HSEsol gives CuGePS (R3m) a mean atomic volume of 18 Å^3/atom. DFT-LDA predicts that NbZn2Al (P4/mmm) has a density of states N(E) averaged over approximately E$_F$ ± 0.2 eV of 0.240 states/eV per atom and an avg. Fermi velocity v$_F$ of 6.547 10⁵ m/s. r2SCAN meta-GGA gives Sn$_2$Ge$_7$Si$_3$ (P3m1) ([1$\bar{1}$00]–[11$\bar{2}$0] shear strain: +3%) a wavenumber of the lowest-lying optical phonon at the Brillouin zone centre (negative if imaginary) of 38.00 cm^-1. DFT-LDA gives In$_2$BP$_3$ (I$\bar{4}$m2) (-3% uniaxial deformation along [001]) a computed E$_g$^dir of 0.253 eV. DFT (PBEsol) predicts that KNa2ZnH5 (Immm) (-0.5% biaxial strain in the (001) plane) has a computed band gap of 0.7 eV. DFT-LDA gives LaS$_2$ (C2/m) a wavenumber of the lowest-lying optical phonon at the Brillouin zone centre (negative if imaginary) of 71.28 cm^-1. DFT (PBEsol) predicts that InGaPSb (Pmm2) (+1% biaxial strain in the (100) plane) has a wavenumber of the lowest-lying optical phonon at the Brillouin zone centre (negative if imaginary) of 52.80 cm^-1, a lattice thermal conductivity (κ$_{xx}$ + κ$_{yy}$ + κ$_{zz}$)/3 at 300 K of 15.07 W/(m K) and a mean phonon thermal conductivity κ$_{ph}$ at 300 K, excluding phonon-isotope scattering of 15.28 W/(m K). rVV10 predicts that ordered MoS$_{1.5}$Se$_{0.5}$ (Pm) has a mean atomic volume of 19 Å^3/atom. SCAN+rVV10 gives ordered Sn$_{0.25}$Ge$_{0.75}$Te (Pm$\bar{3}$m) (remark: doubtful: the cell and its end members may not have kept one structure) a mixing enthalpy with respect to Fm$\bar{3}$m SnTe and Fm$\bar{3}$m GeTe of 23.33 meV atom⁻¹. DFT (PBEsol) predicts that Li$_6$AsBi (P$\bar{6}$m2) has a C$_{33}$ of 80.94 GPa, a C$_{44}$ of 16.84 GPa, a Poisson's ratio ν$_H$ in the Hill approximation of 0.184, a speed of sound (longitudinal, polycrystalline) of 4.129 km/s, an aggregate shear-wave velocity V$_S$ of 2.569 km/s and a θ$_D$ from elastic constants of 320.9 K. DFT-LDA gives Cd$_2$Zr$_3$O$_8$ (C2/m) a mean atomic volume of 14 Å^3/atom. DFT (PBEsol) predicts that TiSiO$_4$ (I4$_1$/a) (constrained to the ZrSiO$_4$ lattice) has a wavenumber of the lowest-lying optical phonon at the Brillouin zone centre (negative if imaginary) of 137.6 cm^-1, an average ε$_∞$ of 6.591, a n$_∞$ (orientational average) of 2.567 and a birefringence (n$_e$ − n$_o$) of -0.082.